{"formula": "MgPd5S", "sg": "P4/mmm", "xc": "DFT (r2SCAN)", "width of hyperbolic range [eV]": 0.00, "mean interband ε2 from 800 to 2500 nm": 40}
{"formula": "Sr3Ni6As4P2", "sg": "Immm", "xc": "DFT (r2SCAN)", "width of hyperbolic range [eV]": 0.00, "mean interband ε2 from 800 to 2500 nm": 29}
{"formula": "Ca2MgZn6", "sg": "P-3m1", "xc": "DFT (r2SCAN)", "width of hyperbolic range [eV]": 0.00, "mean interband ε2 from 800 to 2500 nm": 66}
{"formula": "ZrVMo", "sg": "Imma", "xc": "DFT (r2SCAN)", "width of hyperbolic range [eV]": 0.00, "mean interband ε2 from 800 to 2500 nm": 48}
{"formula": "Ba2PtAgZn", "sg": "P21/m", "xc": "DFT (r2SCAN)", "width of hyperbolic range [eV]": 0.00, "mean interband ε2 from 800 to 2500 nm": 29}
{"formula": "CaHf4Se8", "sg": "R-3m", "xc": "r2SCAN+rVV10", "width of hyperbolic range [eV]": 0.70, "mean interband ε2 from 800 to 2500 nm": 0.78}
{"formula": "Y3Cu4Zn2", "sg": "C2/m", "xc": "DFT (r2SCAN)", "width of hyperbolic range [eV]": 0.00, "mean interband ε2 from 800 to 2500 nm": 40}
{"formula": "ScCuAl", "sg": "P-62m", "xc": "DFT (r2SCAN)", "width of hyperbolic range [eV]": 0.11, "mean interband ε2 from 800 to 2500 nm": 39}
{"formula": "Ba2Au3Sn4Ge", "sg": "P-4m2", "xc": "DFT (r2SCAN)", "width of hyperbolic range [eV]": 0.00, "mean interband ε2 from 800 to 2500 nm": 36}
{"formula": "SrCuAl", "sg": "C2/m", "xc": "DFT (r2SCAN)", "width of hyperbolic range [eV]": 0.00, "mean interband ε2 from 800 to 2500 nm": 33}
{"formula": "Ta5Sb", "sg": "Cmmm", "xc": "DFT (r2SCAN)", "width of hyperbolic range [eV]": 0.00, "mean interband ε2 from 800 to 2500 nm": 40}
{"formula": "La2Mg3Ag", "sg": "Pmm2", "xc": "DFT (r2SCAN)", "width of hyperbolic range [eV]": 0.00, "mean interband ε2 from 800 to 2500 nm": 52}
{"formula": "La4Au9Al13", "sg": "P-6m2", "xc": "DFT (r2SCAN)", "width of hyperbolic range [eV]": 0.00, "mean interband ε2 from 800 to 2500 nm": 43}
{"formula": "Ag2InGa", "sg": "R3m", "xc": "DFT (r2SCAN)", "width of hyperbolic range [eV]": 0.00, "mean interband ε2 from 800 to 2500 nm": 45}
{"formula": "Y2PtAu3Ga4", "sg": "P-4m2", "xc": "DFT (r2SCAN)", "width of hyperbolic range [eV]": 0.00, "mean interband ε2 from 800 to 2500 nm": 31}
{"formula": "Ba2Au3Zn4Sn", "sg": "P-4m2", "xc": "DFT (r2SCAN)", "width of hyperbolic range [eV]": 0.00, "mean interband ε2 from 800 to 2500 nm": 37}
{"formula": "Y6As3P2S", "sg": "C2/m", "xc": "DFT (r2SCAN)", "width of hyperbolic range [eV]": 0.00, "mean interband ε2 from 800 to 2500 nm": 0.52}
{"formula": "Ca2Ir3InGa4", "sg": "P-4m2", "xc": "DFT (r2SCAN)", "width of hyperbolic range [eV]": 0.00, "mean interband ε2 from 800 to 2500 nm": 45}
{"formula": "Y5RhAu2", "sg": "Pbam", "xc": "DFT (r2SCAN)", "width of hyperbolic range [eV]": 0.00, "mean interband ε2 from 800 to 2500 nm": 36}
{"formula": "LaRh3Zn2", "sg": "P6/mmm", "xc": "DFT (r2SCAN)", "width of hyperbolic range [eV]": 0.00, "mean interband ε2 from 800 to 2500 nm": 48}
{"formula": "Sc6NiSe2", "sg": "P-62m", "xc": "DFT (r2SCAN)", "width of hyperbolic range [eV]": 0.00, "mean interband ε2 from 800 to 2500 nm": 30}
{"formula": "Co3Pt", "sg": "Cmmm", "xc": "DFT (r2SCAN)", "width of hyperbolic range [eV]": 0.00, "mean interband ε2 from 800 to 2500 nm": 44}
{"formula": "Ca2Rh2Zn", "sg": "C2/c", "xc": "DFT (r2SCAN)", "width of hyperbolic range [eV]": 0.00, "mean interband ε2 from 800 to 2500 nm": 28}
{"formula": "BaNi5Si2", "sg": "Immm", "xc": "DFT (r2SCAN)", "width of hyperbolic range [eV]": 0.00, "mean interband ε2 from 800 to 2500 nm": 35}